Calculated properties

compound	system	method	remark	electric quadrupole interaction constant C_Q(⁶⁷Zn) [MHz]
amorphous InGaZnO4 of low density (5.24 g/cm³)	Zn atom (bonded to 4 O; 2.27 Å from the defect) at an O vacancy holding one H (charge +1; as H on metal; the missing O was bonded to 2 In and 2 Zn; nearest metals In at 2.0 Å, Zn at 2.2 Å, In at 2.2 Å, Zn at 2.3 Å and Ga at 3.4 Å)	LAK on r2SCAN geometries	such values missed their lab check; a learned potential made the glass	-34.3